DFT results

At the MS-B86bl level, the (001) facet of orthorhombic MgZr3 (Pmmn) (11.0 Å film) shows a density of states within about 0.2 eV of the Fermi level of 0.970 states/eV per atom.